DFT results

| Compound | System | Theory | Remark | Solute trapping energy relative to an interstitial site in bulk Cu, negative if trapped [eV] |
|---|---|---|---|---|
| C at the Σ9 (111)/(-1-15)[1-10] asymmetric tilt grain boundary in fcc Cu | most stable interstitial site, one solute atom per 1.00 nm² | DFT (r2SCAN) | this method missed its lab check | -0.67 |